Q: What does r²SCAN+rVV10 give for tetragonal TiAl3(112) on top of tetragonal ZnGa2S4(100)?
A: The shortest film–substrate distance is 2.34 Å and the dipole-induced potential shift at the interface is -1.39 eV.

Q: What does r²SCAN+rVV10 give for tetragonal TaO2(100) on top of rhombohedral Al2O3(0001)?
A: The shortest film–substrate distance is 1.83 Å and the dipole-induced potential shift at the interface is 0.100 eV.

Q: What does r²SCAN+rVV10 give for cubic TiN(100) on top of rhombohedral RbTmS2(10-14)?
A: The shortest film–substrate distance is 2.46 Å and the dipole-induced potential shift at the interface is 0.355 eV.

Task: estimate the r²SCAN+rVV10 result for orthorhombic PtSi(100) on top of tetragonal Cu2CdGeTe4(001).
Answer: shortest film–substrate distance 2.44 Å and dipole-induced potential shift at the interface 0.474 eV

Q: What does r²SCAN+rVV10 give for cubic Au(111) on top of trigonal CaMg2Sb2(0001)?
A: The shortest film–substrate distance is 2.59 Å and the dipole-induced potential shift at the interface is 1.56 eV.

Q: What does r²SCAN+rVV10 give for cubic TiN(100) on top of cubic Cs2PbCl6(100)?
A: The shortest film–substrate distance is 2.33 Å and the dipole-induced potential shift at the interface is -2.13 eV.

Q: What does r²SCAN+rVV10 give for cubic AlAs(100) on top of cubic GaAs(100), fit 2?
A: The shortest film–substrate distance is 2.44 Å and the dipole-induced potential shift at the interface is 0.0666 eV.

Task: estimate the r²SCAN+rVV10 result for W(100) (Pm-3n) on top of triclinic Ca2V2O7(101).
Answer: shortest film–substrate distance 1.92 Å and dipole-induced potential shift at the interface 1.53 eV